DFT results

1. CaIrGaAl (space group No. 12): DFT-r2SCAN width of hyperbolic range 0.00 eV, mean interband ε2 from 800 to 2500 nm 28
2. Ru$_{2}$Al$_{3}$ (space group No. 139): DFT-r2SCAN width of hyperbolic range 0.50 eV, mean interband ε2 from 800 to 2500 nm 9.2